DD-PBE0 gives Cu substituting for Si at the Σ7 (321)[-111] symmetric tilt grain boundary in diamond-cubic Si (q = 0, 1 solute atom per 1.66 nm²) (remark: not checked against measurements) a segregation energy from a substitutional site in bulk Si (negative if bound) (most stable site) of -1.29 eV.